* Cu3NbTe2Se2 [Cmm2]: r2SCAN+rVV10 shifted to the HSE06 gap n_a(589 nm) 3.65, n (E ∥ b, λ = 589 nm) 3.42, refractive index along the c axis at 589 nm 3.46
* Tl2CoCl4 [P21/m, no. 11]: r2SCAN+U+rVV10 6s orbital population per Tl atom (occupied states) 1.9, normalized first moment of the occupied Tl 6s projected density of states about the VBM -3.14 eV, 6p orbital population per Tl atom (occupied states) 0.7, 3d orbital population per Co atom (occupied states) 7.2, normalized first moment of the occupied Co 3d projected density of states about the VBM -3.04 eV, 3p orbital population per Cl atom (occupied states) 5.5